DFT results

Calculations on Pm₄Si₃ in I4̄3d with DFT (r2SCAN) yield a formation energy of -0.78 eV/atom.
With r²SCAN+rVV10, we obtain for FeS in P4/nmm (no spin) a formation energy of -0.31 eV/atom. Experimentally, FeS (α, iron-rich pyrrhotite) has a formation enthalpy of -100 kJ/mol.
With DFT (r2SCAN), we obtain for AgMg₄Pt₂ in Immm (no spin) a formation energy of -0.60 eV/atom.
Calculations on Ba₂O₆TeZn in Fm3̄m with DFT (r2SCAN) yield a formation energy of -2.21 eV/atom.
Calculations on AlIr₂O₆ in P321 with DFT (r2SCAN) yield a formation energy of -1.53 eV/atom.
With r²SCAN+rVV10, we obtain for BrF₄NO in I4cm a formation energy of -0.82 eV/atom.
With r²SCAN+rVV10, we obtain for Sr2ScF7 in P21/c a formation energy of -4.33 eV/atom.
With DFT (r2SCAN), we obtain for GaLu in Cmcm a formation energy of -0.69 eV/atom.
With DFT (r2SCAN), we obtain for HgSe₄SnTl₂ in I4̄2m a formation energy of -0.44 eV/atom.
With DFT (r2SCAN), we obtain for CaO₆RuSrY in P2₁ a formation energy of -2.72 eV/atom.
Calculations on AlCo₆Sc₁₂ in Im3̄ with DFT (r2SCAN) yield a formation energy of -0.19 eV/atom.
With DFT (r2SCAN), we obtain for CuTi5S10 in P-1 a formation energy of -1.42 eV/atom.
Calculations on Al₂Cu₂SeTe₃ in C2 with r²SCAN+rVV10 yield a formation energy of -0.47 eV/atom.
Calculations on Mn₃NRh antiperovskite with DFT (r2SCAN) yield a formation energy of -0.51 eV/atom.
Calculations on As₂In₃LiS₂ in P4̄m2 with r²SCAN+rVV10 yield a formation energy of -0.72 eV/atom.
With DFT (r2SCAN), we obtain for Al₅CoMn in Cmcm a formation energy of -0.31 eV/atom.
With r²SCAN+U, we obtain for Mg₃MnNi₃O₈ in C2/m a formation energy of -2.12 eV/atom.
With DFT (r2SCAN), we obtain for Fe5Al4Si in P4/mmm a formation energy of -0.22 eV/atom.
With r²SCAN+rVV10, we obtain for Ag₂Br₄Cd in Cmmm a formation energy of -0.69 eV/atom.
With r²SCAN+rVV10, we obtain for LiInSi2O6 in C2/c a formation energy of -2.70 eV/atom.
With hybrid DFT (HSE06), we obtain for Ag₂Ga₂SSe₃ in C2 a formation energy of -0.59 eV/atom.
Calculations on N₆YZr₅ in P3̄m1 with DFT (r2SCAN) yield a formation energy of -1.95 eV/atom.
With DFT (r2SCAN), we obtain for Ba₂O₆SrTe in C2/m a formation energy of -2.56 eV/atom.
With hybrid DFT (HSE06), we obtain for As₂O₇Zn₂ in Fd3̄m a formation energy of -1.28 eV/atom.
Calculations on Fe₄NbTi₅ in P4/mmm with DFT (r2SCAN) yield a formation energy of -0.16 eV/atom.
Calculations on beta-P₄S₅ with r²SCAN+D4 yield a formation energy of -0.18 eV/atom. In the lab, P4S5 (P21) shows a formation enthalpy of -72.8 kcal/mol (298 K).
With DFT (r2SCAN), we obtain for N₄Ti₆Zn in P6₃/mmc a formation energy of -1.49 eV/atom.
Calculations on N₄Ta₂Zn in Fd3̄m with hybrid DFT (HSE06) yield a formation energy of -0.88 eV/atom.
With DFT (r2SCAN), we obtain for As₄CdGa₂Sn in I4̄ a formation energy of -0.31 eV/atom.
With r²SCAN+rVV10, we obtain for As₃In₄Te in I4̄2m a formation energy of -0.27 eV/atom.
With DFT (r2SCAN), we obtain for TlGaSe2 in I4/mcm a formation energy of -0.68 eV/atom.
With DFT (PBEsol), we obtain for H₈Zr₅ in I4/m a formation energy of -0.60 eV/atom.